| Formula | Case | Method | Largest ratio of power factor to scattering time at room temperature [×10¹⁰ W/(m K² s)] | Largest ratio of power factor to scattering time at 600 K [×10¹⁰ W/(m K² s)] | Largest ratio of power factor to scattering time at 900 K [×10¹⁰ W/(m K² s)] |
|---|---|---|---|---|---|
| hexagonal La2O3 | holes | r2SCAN + spin-orbit coupling | 33 | 49 | 53 |